wurtzite AlN (space group P63mc), O on N's site next to Ti on Al's site, charge +1, spin 1/2, about Cs symmetry, nucleus: Al with 4 N at 1.89 to 1.90 Å, 3.18 Å from the atom with the most spin, mean of 2 alike by r²SCAN on HSE06 geometries => quadrupole coupling eQVzz/h of ²⁷Al 1.27 MHz, net spin on the atom (in its Voronoi cell) 0.004 electrons
alpha-aluminum(III) oxide (space group R-3c), Ga-for-Al substitution complexed with a C-for-Al substitution, charge 0, spin 1/2, about C1 symmetry, nucleus: Al with 6 O at 1.75 to 2.17 Å, 3.15 Å from the atom with the most spin, mean of 2 alike by DD-PBE0 on HSE06 geometries (remark: this charge is never the stable one; the sign means little, as η is near 1) => quadrupole coupling eQVzz/h of ²⁷Al -8.52 MHz